Simulation summary

Within HSE06 on r2SCAN geometries, an O atom (bonded to 2 Ga and 1 Zn; 2.74 Å from the defect) at an O vacancy (charge 0; the missing O was bonded to 1 Ga and 2 Zn; nearest metals Ga at 1.6 Å, Zn at 1.6 Å, Zn at 1.7 Å, Zn at 3.2 Å and Ga at 3.3 Å) in amorphous oxide of Ga and Zn in the atomic ratio 1:5 (remark: such values missed their lab check; a learned potential made the glass) is found to have a quadrupole coupling C_Q of ¹⁷O of 5.80 MHz.

Within DFT (r2SCAN), an O atom (bonded to 1 In and 2 Ga at 1.88 to 2.21 Å) in a-InGaZnO$_4$ (sample 1, generated by quenching, no defect introduced) (remark: such values missed their lab check; a learned potential made the glass) is found to have a quadrupole coupling C_Q of ¹⁷O of 5.72 MHz and a field-gradient asymmetry η of 0.11.

An O atom (bonded to 3 In; to 3 In and 1 Ga without the defect; 2.51 Å from the defect) at an O vacancy holding two H (charge 0; as two H on metals; the missing O was bonded to 4 In; nearest metals In at 2.1 Å, In at 2.2 Å, In at 2.6 Å, In at 2.6 Å and In at 3.5 Å) in amorphous oxide of In and Ga in the atomic ratio 2:1 was studied in DFT (r2SCAN) (remark: such values missed their lab check; a learned potential made the glass), where its quadrupole coupling C_Q of ¹⁷O equals 3.83 MHz and its field-gradient asymmetry η equals 0.68.

An O atom (bonded to 1 Ga and 3 Zn; 3.98 Å from the defect) at interstitial H (charge -1; as a hydroxyl; nearest metals Zn at 2.4 Å, Ga at 2.4 Å, Zn at 2.4 Å, Zn at 2.7 Å and Zn at 2.7 Å) in amorphous Ga-Zn oxide (Ga:Zn = 1:2) was studied in HSE06 on r2SCAN geometries (remark: such values missed their lab check; a learned potential made the glass; metals trap two of the electrons, and in HSE06 such forms are almost never as stable as charge +1), where its quadrupole coupling C_Q of ¹⁷O equals -2.77 MHz.

Within DFT (r2SCAN), an O atom (bonded to 4 In at 2.17 to 2.30 Å) in amorphous 10:1:1 indium-gallium-zinc oxide (sample 2, generated by quenching, no defect introduced) (remark: such values missed their lab check; a learned potential made the glass) is found to have a quadrupole coupling C_Q of ¹⁷O of 3.23 MHz and a field-gradient asymmetry η of 0.21.

An O atom (bonded to 3 In and 1 Zn at 2.00 to 2.29 Å) in amorphous 3:1:1 indium-gallium-zinc oxide (sample 2, generated by quenching, no defect introduced) was studied in DFT (r2SCAN) (remark: such values missed their lab check; a learned potential made the glass), where its quadrupole coupling C_Q of ¹⁷O equals -2.09 MHz and its field-gradient asymmetry η equals 0.85.

Within LAK on r2SCAN geometries, an O atom (bonded to 2 Ga and 1 Zn; 3.09 Å from the defect) at an O vacancy holding one H (charge +1; as H on metal; the missing O was bonded to 3 Ga; nearest metals Ga at 1.7 Å, Ga at 1.9 Å, Ga at 2.0 Å, Zn at 3.5 Å and Zn at 3.5 Å) in amorphous 1:3:2 indium-gallium-zinc oxide (remark: such values missed their lab check; a learned potential made the glass) is found to have a quadrupole coupling C_Q of ¹⁷O of 6.12 MHz.

An O atom (bonded to 3 Ga; 2.80 Å from the defect) at interstitial H (charge -1; as H on metal; nearest metals Ga at 1.6 Å, Ga at 2.1 Å, Ga at 2.9 Å, Zn at 3.1 Å and Zn at 3.2 Å) in amorphous oxide of Ga and Zn in the atomic ratio 2:1 was studied in LAK on r2SCAN geometries (remark: such values missed their lab check; a learned potential made the glass; usually not the lowest form at this charge; includes a lasting rearrangement of the glass), where its quadrupole coupling C_Q of ¹⁷O equals 4.80 MHz.